DFT results

Within PBEsol on HSE06 geometries, Al on N's site in wurtzite AlN (space group P63mc) (charge 0, spin 1, about C3v symmetry) is found to have an integrated spin density summed over all Al sites of 1.44 electrons and an integrated spin density summed over all N sites of 0.56 electrons. hydrogen interstitial (H_i) in amorphous Ga-Zn oxide with Ga:Zn = 1:1 (162-atom sample no. 8) was studied in HISS (remark: a learned potential made the glass; the activation energy is too high, to judge by measurements), where its minimax barrier for long-range diffusion starting at the lowest-energy site, charge state +1 equals 1.48 eV. Within r2SCAN+rVV10, a freestanding (111)-oriented monoclinic HfO₂ (P21/c) thin film with a thickness of 8 cation layers (bare) (remark: this method missed its lab check) is found to have a cation interlayer relaxation Δd_1,2 vs. bulk (counted from the surface inward, top and bottom averaged) of -0.2 %, a cation interlayer relaxation Δd_2,3 vs. bulk (counted from the surface inward, top and bottom averaged) of 0.2 %, a cation interlayer relaxation Δd_3,4 vs. bulk (counted from the surface inward, top and bottom averaged) of 0.1 % and a cation interlayer relaxation Δd_4,5 vs. bulk (counted from the surface inward, top and bottom averaged) of 0.0 %. Ge on Al's site in rhombohedral LaAlO3 (space group R-3c) (in its lowest form at each charge) was studied in HSE06 hybrid DFT (remark: rough, as the host's stress is far from linear; not checked against measurements), where its algebraically smallest eigenvalue of Pij, the elastic dipole tensor, in the +1 charge state with EF at the valence-band edge (positive if the crystal expands) equals 1.8 eV, its middle principal elastic dipole moment at charge +1, Fermi level at VBM (sign convention: positive expands the crystal) equals 2.1 eV and its most positive principal value of the elastic dipole tensor for charge state +1, Fermi level pinned at the VBM (positive for an expansive defect) equals 2.1 eV. Measurements on CoTe2 (P-3m1) find a = 3.784, c = 5.403 Å (CdI2 type, quenched). CoTe₂ (cobalt ditelluride) (space group P3̄m1) was studied in DFT (PBEsol) (remark: without dispersion, so weakly bound layers or chains may lie too far apart), where its lattice parameter a equals 3.732 angstrom and its c lattice constant equals 5.374 angstrom. Within DD-PBE0 on HSE06 geometries, the Fe interstitial in 4H-carborundum (4H polytype, charge -1, spin 1/2, about C1 symmetry, nucleus: C with 4 Si at 1.78 to 1.94 Å and 1 Fe at 2.02 Å, 2.02 Å from the atom with the most spin) is found to have a ¹³C isotropic hyperfine parameter a_iso of -7.49 MHz, a dipolar ¹³C hyperfine coupling constant T (A∥ = a_iso + 2T) of 2.16 MHz and an atomic spin population (Voronoi partitioning) of 0.000 electrons. CH₃C(CH₃)NH(ads) on Mo(111) was studied in RPBE//rev-vdW-DF2 (remark: the same calculation in rev-vdW-DF2 missed its lab check), where its adsorption energy ΔE_ads (exothermic negative) equals -0.84 eV and its formation energy referenced to gas-phase CH₄, NH₃ and H₂ equals 2.64 eV. an O vacancy with two H inside, in amorphous InGaO (cation ratio In:Ga = 3:1) (8 sampled sites that can trap electrons, Fermi level at the conduction band minimum) was studied in HSE06 (relaxed in HSE06) (remark: a learned potential made the glass; not checked against measurements), where its fraction of sites with stable charge state +2 equals 100 %.